First-principles data

Within r2SCAN meta-GGA, Mg$_3$Zn$_3$S$_2$Se$_4$ (space group Cm) is found to have a ΔE$_f$ of -1.2 eV atom⁻¹.